DFT results

CaZnAsF [P4/nmm, no. 129], holes; r²SCAN + SOC; Seebeck coefficient α for a doping density of 1e+18/cm³ at 900 K 730 uV/K; Seebeck coefficient α for a doping density of 1e+19/cm³ at 900 K 533 uV/K; Seebeck coefficient α for a doping density of 1e+20/cm³ at 900 K 335 uV/K; Seebeck coefficient α for a doping density of 1e+21/cm³ at 900 K 140 uV/K